Calculations on originally adsorbate-free Ge(100) with buckled dimer rows in p(2×2) order, with 7.8 I nm⁻² added by adsorption (1.28 nm² surface cell) with r²SCAN+rVV10 (remark: a rebuilt layer, which a real surface needn't reach; from a provisional projection) yield a pre-modification mean ICOHP of the Ge-Ge back bonds that survive, at surface Ge that becomes bonded to 1 added I of -4.90 eV and an ICOHP_avg,after of retained Ge–Ge back bonds for surface Ge coordinated by 1 added I of -4.95 eV.